1. ferroelectric cesium dihydrogen arsenate: HSE06 calculated E_gap 6.14 eV
2. DyMgIn (P6̄2m): HSE06 (remark: 4f levels left out) calculated E_gap 0.00 eV